AM05 run on NaLiClBr [R3m], neutral vacancy on the Li sublattice (VLi), 28-atom cell, μ_i = μ_i(pure element) (remark: doubtful: it includes the strain energy of another functional's geometry) finished: formation enthalpy = 4.13 eV
PBE+D2 run on TiPBr [P3m1], neutral vacancy on the Ti sublattice (VTi), 27-atom cell, μ_i = μ_i(pure element) (remark: doubtful: it includes the strain energy of another functional's geometry) finished: formation enthalpy = 3.95 eV